[LDA] orthorhombic SnGe₉ [Imm2, No. 44], Oᵢ[0], 30-atom cell, Ge-rich growth conditions (remark: doubtful: it includes the strain energy of another functional's geometry): formation energy = -1.9 eV